Simulation summary

Calculations on a C atom (bonded to 3 H and Al) of intact adsorbed AlMe2(OiPr) on pristine Mo(110) (θ = 0.89 nm⁻²) with RPBE ΔSCF on r²SCAN+rVV10 geometries (remark: its lab check passed, but had no case like this; at best metastable, as a reacted form is lower) yield a BE(C 1s) relative to the Fermi edge with single-line experimental calibration of 283.54 eV.